DFT results

A neutral N interstitial in Ti2Ir9Ni (space group P4/mmm) (48-atom cell, from the pure elements) was studied in DFT (r2SCAN), where its defect formation enthalpy ΔH_f equals 1.40 eV.